{"formula": "an O vacancy with added H and F near the interface of SiO2 on Si0.75Ge0.25(001) strained to Si", "case": "0.3 Å into the Si0.75Ge0.25 from interface 1", "xc": "r²SCAN", "remark": "one site in one model; a metastable level in HSE06; the same calculation in HSE06 missed its lab check", "thermodynamic charge transition level ε(+2/+1) referenced to the Si0.75Ge0.25 valence band maximum [eV]": 0.29}
{"formula": "a Si vacancy near the interface of HfO2/SiO2 on Si0.75Ge0.25(001) strained to Si", "case": "4.5 Å into the Si0.75Ge0.25 from interface 4, the lower (001) face of Si0.75Ge0.25 against SiO2, at a site bonded to 1 Ge + 3 Si", "xc": "HSE", "remark": "one site in one model; includes a wider rearrangement of the stack; not converged with the cell's size; this method missed its lab check", "thermodynamic charge transition level ε(-1/-2) referenced to the Si0.75Ge0.25 valence band maximum [eV]": 0.73, "thermodynamic transition level (-1/-2), energy below the conduction band edge of Si0.75Ge0.25 [eV]": 0.18, "defect level (-1/-2) above E_V of a-HfO2 [eV]": 4.22, "E_CBM(a-HfO2) − ε(-1/-2) [eV]": 1.34, "defect level (-1/-2) above E_V of a-SiO2 [eV]": 4.78, "E_CBM(a-SiO2) − ε(-1/-2) [eV]": 2.69}
{"formula": "a Si vacancy near the interface of pseudomorphic Si0.75Ge0.25 on Si(001)", "case": "3.4 Å into the Si0.75Ge0.25 from interface 1", "xc": "HSE", "remark": "one site in one model; one charge is only metastable; this method missed its lab check", "thermodynamic charge transition level ε(+2/+1) referenced to the Si0.75Ge0.25 valence band maximum [eV]": -0.25}